Calculated properties

LDA run on La4PTe2Se (space group P2/m, no. 10) finished: average DOS within approximately ±0.2 eV of the Fermi level = 0.498 states/eV per atom
TPSS run on CoZrScSi2 (space group C2/m, no. 12) finished: average DOS within approximately ±0.2 eV of the Fermi level = 0.554 states/eV per atom
r²SCAN run on Ni4AlCo3 (space group P2/m, no. 10), in the Co3CuNi4 lattice finished: average DOS within approximately ±0.2 eV of the Fermi level = 0.890 states/eV per atom, spin polarization near the Fermi level = -63.72 %, highest spin magnetic moment among all atomic sites = 1.816 μB
PBEsol run on PtCo2Fe3Mn2 (space group C2/m, no. 12), uniaxial [001] strain of +1.2% finished: average DOS within approximately ±0.2 eV of the Fermi level = 0.636 states/eV per atom, spin polarization near the Fermi level = 25.94 %, highest spin magnetic moment among all atomic sites = 2.975 μB, strain energy per atom = 0.777 meV per atom, σ_uniaxial (tensile > 0) = 1.833 GPa